First-principles data

| Crystal | Functional | C-F distance in the transition state (breaking bond) [Å] | Magnitude of the transition state's imaginary frequency (rigid slab) [cm-1] | Net Bader charge on the adsorbate in the transition state [e] | Zero-point correction to the forward barrier [eV] |
|---|---|---|---|---|---|
| the reaction CF2C(O)CHC(CF)O* → CC(O)CHC(CF2)O* + F* on Cu(111) | rev-vdW-DF2 | 2.14 | 256 | -1.69 | -0.07 |